First-principles data

According to PBEsol, GeSi2 (P3m1) (-1.6% biaxial strain in the (11-20) plane) has an E_strain of 6.514 meV/atom and an average in-plane normal stress (+ tensile, − compressive) of -3.177 GPa. According to r2SCAN, NbO8Ti3 (P2/m) (-1% biaxial strain in the (010) plane) has an E_strain of 2.911 meV/atom and an average in-plane normal stress (+ tensile, − compressive) of -3.984 GPa. According to MACE-MPA-0 (machine-learned potential), Ge2N4Si (Imma) (+1.8% shear strain between [001] and [100]) has an E_strain of 2.185 meV/atom and a shear stress of 4.080 GPa. According to PBEsol, a 2D sheet of CaH2O2 (+3% biaxial strain in its plane) has an E_strain of 7.604 meV/atom and an avg. in-plane σ2D (tension > 0) of 1.692 N/m. According to PET-OMat-S (machine-learned potential), Pb4S3Se (Cmmm) (-1.5% biaxial strain in the (001) plane) has an E_strain of 3.518 meV/atom and an average in-plane normal stress (+ tensile, − compressive) of -1.377 GPa. At the rigid-ion Morse (force field) level, BaCaTi2O6 (P4/mmm) (+3% biaxial strain in the (110) plane) shows an E_strain of 22.37 meV/atom and an average in-plane normal stress (+ tensile, − compressive) of 9.398 GPa. According to SevenNet-0 (machine-learned potential), Fe4Ni3Pt (C2/m) (+1% biaxial strain in the (001) plane) has an E_strain of 1.289 meV/atom and an average in-plane normal stress (+ tensile, − compressive) of 1.775 GPa. At the rigid-ion Morse (force field) level, kappa-aluminium oxide (-1% biaxial strain in the (001) plane) shows an E_strain of 2.545 meV/atom and an average in-plane normal stress (+ tensile, − compressive) of -4.769 GPa. According to PBEsol+D3(BJ), Cd3Se2Te (P3m1) (+2% biaxial strain in the (0001) plane) has an E_strain of 5.616 meV/atom and an average in-plane normal stress (+ tensile, − compressive) of 1.619 GPa. According to MEAM (force field), Co3Fe4Ni (Cmmm) (-0.75% uniaxial strain along [010]) has an E_strain of 0.122 meV/atom and a uniaxial stress σ (positive in tension) of -0.448 GPa. At the SevenNet-l3i5 (machine-learned potential) level, 8H-ZnS (P63mc) (-2% biaxial strain in the (0001) plane) shows an E_strain of 7.231 meV/atom and an average in-plane normal stress (+ tensile, − compressive) of -2.943 GPa. At the PET-OMAD-S (machine-learned potential) level, Al2InSb3 (P1) (+4.5% uniaxial strain along [001]) shows an E_strain of 12.28 meV/atom and a uniaxial stress σ (positive in tension) of 2.823 GPa. According to PET-OMat-S (machine-learned potential), Mo5N6W (C2/m) (+3% shear strain between [100] and [010]) has an E_strain of 7.488 meV/atom and a shear stress of 7.842 GPa. According to PBE, HgMgPb3Te5 (R3m) (+0.8% uniaxial strain along [0001]) has an E_strain of 0.248 meV/atom and a uniaxial stress σ (positive in tension) of 0.314 GPa. According to PBEsol, Ag2S (silver(I) sulfide) (Cmcm) (-3% uniaxial strain along [100]) has an E_strain of 1.606 meV/atom and a uniaxial stress σ (positive in tension) of -0.933 GPa. According to PET-MAD-S 1.6 (machine-learned potential), a 2D sheet of S2Se2VW (+4% uniaxial strain in its plane, at right angles to a shortest lattice vector) has an E_strain of 14.07 meV/atom and a 2D uniaxial stress σ (positive in tension) of 3.652 N/m.